First-principles data

## gamma-zirconium monohydride (101) surface, d_slab = 8.1 Å
DFT-LDA results
work function: 4.4 eV

## PtNiCu2Al6 (010) surface in Cm, d_slab = 4.1 Å
HSE06 hybrid DFT results
calculated band gap: 0.0 eV

## Au6Cu5 in Immm, cadmium incorporated on the gold sublattice (next to 5 Au and 6 Cu), substituted fraction x = 1/18
r2SCAN meta-GGA results
lattice constant a: 4.017 Å
lattice constant b: 6.975 Å
lattice constant c: 12.08 Å
mean distance from the doped site to its 11 nearest neighbours: 2.822 Å
change in volume per atom: 0.395 %

## Fe6Co2N in I4/mmm, (101) surface, 12.3 Å film
r2SCAN meta-GGA results
surface energy: 2.4 J/m2